Crystal & Space group & System & Theory & Refractive index at 248 nm on HSE06's bands & Birefringence at 248 nm on HSE06's bands \\
\hline
tetragonal MnBaPF & P4/nmm, No. 129 & wavelength: 248 & DFT-HSE06 & 2.09 & 0.601 \\
orthorhombic Zn$_2$MgTe$_3$ & Cmc2$_1$, No. 36 & wavelength: 248 & DFT-HSE06 & 3.26 & 0.085 \\
tetragonal GdSF & P4/nmm, No. 129 & wavelength: 248 & DFT-HSE06 & 3.00 & 0.372 \\